DFT results

Task: estimate the r2SCAN result for Mn$_2$OSe (No. 166).
Answer: magnetic moment 2.33 μB per atom

Q: What does LDA give for a two-dimensional structure of CdTeMoO$_6$ (remark: doubtful)?
A: The hole mass (harmonic mean over directions) is 2.502 m_e.

Task: estimate the PBE result for La3Pd5Ni2As4 (C2/m).
Answer: magnetic moment 0.00 μB per atom

Task: estimate the PBEsol result for kyawthuite (bismuth antimonate) (-1% (001) biaxial strain).
Answer: energy relative to the unstrained cell 2.162 meV/atom and mean in-plane stress, positive in tension -2.469 GPa

Q: What does LDA give for beta-molybdenum disilicide (remark: doubtful: the gap is so narrow that the bands may be crossed or inverted)?
A: The calculated smallest direct gap is 0.534 eV.

Q: What does MACE-MPA-0 (machine-learned potential) give for GaSb (gallium antimonide) (uniaxially strained by +3% along [001])?
A: The energy relative to the unstrained cell is 3.538 meV/atom and the uniaxial stress, positive in tension is 1.315 GPa.

Task: estimate the PBEsol result for GaBP$_2$ (No. 156) (+0.5% (0001) biaxial strain).
Answer: energy relative to the unstrained cell 0.599 meV/atom and mean in-plane stress, positive in tension 1.247 GPa

Q: What does rev-vdW-DF2 give for Mo$_2$SeS$_3$ (No. 156) (-0.8% (0001) biaxial strain)?
A: The lattice constant a is 3.174 Å, the lattice constant c is 12.54 Å, the density is 5.571 g/cm³, the mean distance to the nearest neighbour is 2.427 Å, the shortest distance from Mo to its first shell of neighbours is 2.402 Å and the longest distance from Mo to its first shell of neighbours is 2.524 Å.

Task: estimate the GFN1-xTB (tight binding) result for GeSi$_2$N$_4$ (No. 11) (uniaxially strained by -1% along [010]).
Answer: hole mass (harmonic mean over directions) 2.110 m_e, energy relative to the unstrained cell 1.099 meV/atom and uniaxial stress, positive in tension -3.024 GPa

Task: estimate the PBE result for GaMn (No. 123) (using the NiMn cell parameters).
Answer: density of states within about 0.4 eV of the Fermi level 1.163 states/eV per atom and largest spin moment on one atom 1.069 μB

Q: What does SevenNet-0 (machine-learned potential) give for KYZn$_6$P$_5$ (No. 107)?
A: The formation energy is -0.39 eV per atom.

Task: estimate the PBE result for Al$_2$SeS (No. 31).
Answer: calculated smallest direct gap 1.800 eV

Task: estimate the LDA result for VMnB$_4$ (No. 47) (+2.4% (100) biaxial strain).
Answer: magnetic moment 0.26 μB per atom

Q: What does LDA give for half-Heusler TaFeSb (+3% [110] uniaxial strain, lateral dimensions fixed)?
A: The electron effective mass is 0.34 electron masses.

Q: What does PET-OMat-S (machine-learned potential) give for HfZrS$_4$ (No. 119)?
A: The lowest optical phonon at the zone centre (negative if imaginary) is 45.18 cm⁻¹.

Q: What does PET-OMat-S (machine-learned potential) give for ZrTiS$_4$ (No. 166)?
A: The formation energy is -1.09 eV per atom.